Computed values

[HSE] Cu6 Pd1 Pt5(001) slab (P2/m, No. 10), d_slab = 13.0 Å (remark: doubtful: it includes the strain energy of another functional's geometry): γ_surf = 1.43 J/m²
[HSE] C3 Nb1 Ti2(10-10) slab (P-3m1, No. 164), d_slab = 10.7 Å (remark: doubtful: it includes the strain energy of another functional's geometry): γ_surf = 3.91 J/m²
[r²SCAN] Al1 Ni6 Ti5(001) slab (Immm, No. 71), d_slab = 17.9 Å: γ_surf = 2.02 J/m²
[HSE] TiVC (I41md), (110) surface, 8.5 Å film (remark: doubtful: it includes the strain energy of another functional's geometry): γ_surf = 2.20 J/m²